DFT results

At the r2SCAN+rVV10 level, Ba4PdTeI2 [P2/m] shows a calculated band gap with spin-orbit coupling of 0.00 eV. At the DFT-HSE06 level, orthorhombic La1 Te6 Y4 [No. 63] shows a calculated band gap with spin-orbit coupling of 0.00 eV. At the DFT-r2SCAN level, tetragonal Au5 Sb1 [No. 123] shows a calculated band gap with spin-orbit coupling of 0.00 eV. At the r2SCAN+rVV10 level, orthorhombic Pa2 Rb1 Se5 [No. 71] shows a calculated band gap with spin-orbit coupling of 0.00 eV. At the DFT-HSE06 level, AgPdTe3 [P-1] shows a calculated band gap with spin-orbit coupling of 0.00 eV. At the DFT-r2SCAN level, monoclinic In9 Pt13 [No. 12] shows a calculated band gap with spin-orbit coupling of 0.00 eV. According to DFT-r2SCAN, tetragonal Hf4 Nb1 Pd3 [No. 123] has a calculated band gap with spin-orbit coupling of 0.00 eV. At the DFT-HSE06 level, orthorhombic Co1 Ta1 Te4 [No. 31] shows a calculated band gap with spin-orbit coupling of 0.00 eV. At the DFT-HSE06 level, Cs2Bi3 [Fmmm] shows a calculated band gap with spin-orbit coupling of 0.00 eV. According to DFT-HSE06, monoclinic Ir1 Pd1 Sb4 [No. 14] has a calculated band gap with spin-orbit coupling of 0.00 eV. At the r2SCAN+rVV10 level, hexagonal Bi2 Ho6 Mn1 [No. 189] (remark: 4f levels left out) shows a calculated band gap with spin-orbit coupling of 0.00 eV. According to DFT-r2SCAN, FeRh2Pt [Pmm2] has a calculated band gap with spin-orbit coupling of 0.00 eV. According to DFT-r2SCAN, rhombohedral Am1 Li1 S2 [No. 166] has a calculated band gap with spin-orbit coupling of 0.00 eV. According to DFT-r2SCAN, orthorhombic Mg8 Pd2 Sn1 [No. 44] has a calculated band gap with spin-orbit coupling of 0.00 eV. According to DFT-r2SCAN, tetragonal Ag3 Au1 Ba2 Ga4 [No. 115] has a calculated band gap with spin-orbit coupling of 0.00 eV. At the DFT-HSE06 level, tetragonal Ag1 Cu1 Se4 Tl2 [No. 82] shows a calculated band gap with spin-orbit coupling of 0.00 eV. According to DFT-r2SCAN, Y6IrAg5 [Cmmm] has a calculated band gap with spin-orbit coupling of 0.00 eV. According to DFT-r2SCAN, Heusler UNi2Sn has a calculated band gap with spin-orbit coupling of 0.00 eV. According to r2SCAN+rVV10, orthorhombic At1 Mn1 S1 [No. 59] has a calculated band gap with spin-orbit coupling of 0.00 eV. According to DFT-r2SCAN, orthorhombic Rh8 Sn2 Ti1 [No. 71] has a calculated band gap with spin-orbit coupling of 0.00 eV. At the DFT-HSE06 level, Sr3P2 [I-42d] shows a calculated band gap with spin-orbit coupling of 0.60 eV. At the r2SCAN+rVV10 level, trigonal Ca2 Se3 Yb1 [No. 164] shows a calculated band gap with spin-orbit coupling of 0.00 eV. At the r2SCAN+rVV10 level, monoclinic Ba2 Ga1 Sb2 [No. 12] shows a calculated band gap with spin-orbit coupling of 0.00 eV. At the DFT-r2SCAN level, WCoRu [Ima2] shows a calculated band gap with spin-orbit coupling of 0.00 eV. At the DFT-r2SCAN level, orthorhombic Hf1 Rh6 Ti5 [No. 71] shows a calculated band gap with spin-orbit coupling of 0.00 eV. At the DFT-r2SCAN level, triclinic Cu1 Ni7 Pt2 [No. 2] shows a calculated band gap with spin-orbit coupling of 0.00 eV. At the r2SCAN+rVV10 level, IrTeSe [P3m1] shows a calculated band gap with spin-orbit coupling of 0.00 eV. At the DFT-r2SCAN level, orthorhombic La2 Rh2 Sb1 [No. 71] shows a calculated band gap with spin-orbit coupling of 0.00 eV. At the DFT-r2SCAN level, trigonal Fe8 Hf1 Nb3 [No. 156] shows a calculated band gap with spin-orbit coupling of 0.00 eV. According to DFT-HSE06, MgCd7Te8 [F-43m] has a calculated band gap with spin-orbit coupling of 1.46 eV. At the DFT-r2SCAN level, hexagonal Ge2 Ir1 Sc3 Zn3 [No. 189] shows a calculated band gap with spin-orbit coupling of 0.00 eV. At the DFT-r2SCAN level, hexagonal Bi3 Mn1 Zr5 [No. 189] shows a calculated band gap with spin-orbit coupling of 0.00 eV.